Computed values

NaIr3B [P6/mmm] was studied in r2SCAN+SOC, where its ΔE_f equals -0.02 eV atom⁻¹.
Within SevenNet-0 (machine-learned potential), Pb2Zn3Se4Te [R3m] is found to have a ΔE_f of -0.55 eV atom⁻¹.
Within GGA-PBEsol, Zr4RhCu [No. 65] is found to have a ΔE_f of -0.35 eV atom⁻¹.
VGaRu2 [No. 123] was studied in r²SCAN, where its ΔE_f equals -0.46 eV atom⁻¹.